Computed values

Formula & Space group & Case & Functional & Remark & Result \\
\hline
cubic NbO & Pm-3m & fluorine atom occupying an oxygen lattice site, substitution level 1/12 & WC & doubtful: it includes the strain energy of another functional's geometry & substitution energy 1.8 eV \\
Zr6IrBiSb & P-6 & - & DFT-r2SCAN & - & density of states within about 0.4 eV of the Fermi level 0.746 states/eV per atom; energy of mixing from Zr6IrSb2 and Zr6IrBi2 in the P-62m structure -1.207 meV/atom \\